| compound | symmetry | method | excess enthalpy over a mechanical mixture of I4/mmm Cs2SnCl2I2 and I4/mmm Cs2SnBr2I2 [meV/atom] |
|---|---|---|---|
| Cs2SnBrClI2 | C2/m | PET-OMAD-S+D3(BJ) (machine-learned potential) | 1.718 |